At the DFT (r2SCAN) level, the (011) surface plane of alpha-strontium carbodiimide shows a surface energy of 0.44 J/m2.
At the DFT (r2SCAN) level, the (001) surface plane of orthorhombic Ni2Sc2Si (space group Immm) (no spin) shows a surface energy of 1.39 J/m2.
At the DFT (r2SCAN) level, the (30-31) surface plane of hexagonal Zn2Pd3Pr (space group P6/mmm) shows a surface energy of 1.37 J/m2.
According to DFT (r2SCAN), the (011) surface plane of orthorhombic Mn2Mg11O13 (space group Immm) (remark: may be polar) has a surface energy of 1.22 J/m2.
According to r²SCAN+U, the (011) surface of TiVO4 (space group C2221) has a surface energy of 0.95 J/m2.
According to r²SCAN+rVV10, the (201) surface plane of monoclinic BaZrAs2O8 (space group C2/m) has a surface energy of 0.72 J/m2.
At the DFT (r2SCAN) level, the (100) surface plane of B1 lanthanum monotelluride shows a surface energy of 0.42 J/m2.
According to DFT (r2SCAN), the (041) surface plane of orthorhombic IrMg2Gd (space group Cmcm) has a surface energy of 1.06 J/m2.
According to DFT-PBEsol, the (10-10) surface plane of hexagonal GaZr4C3 (space group P63/mmc) has a surface energy of 2.05 J/m2.
At the DFT-PBEsol level, the (110) surface plane of tetragonal Mo2NbO6 (space group P42/mnm) shows a surface energy of 1.24 J/m2.
According to DFT (r2SCAN), the (0001) surface of RuIr2Si2 (space group P-3m1) has a surface energy of 2.22 J/m2.
According to DFT (r2SCAN), the (102) surface plane of tetragonal WRu2Si (space group P4/mmm) has a surface energy of 2.49 J/m2.
At the DFT (r2SCAN) level, the (100) surface plane of tetragonal Ga2Ti6N (space group P4/mmm) shows a surface energy of 1.81 J/m2.
At the r²SCAN+rVV10 level, the (010) surface plane of β-tetraphosphorus pentasulfide shows a surface energy of 0.13 J/m2.
According to DFT (r2SCAN), the (114) surface plane of tetragonal Cu9BaSi4 (space group I4/mcm) has a surface energy of 1.34 J/m2.
According to DFT (r2SCAN), the (103) surface plane of tetragonal AuPdDySi2 (space group I-4m2) has a surface energy of 1.30 J/m2.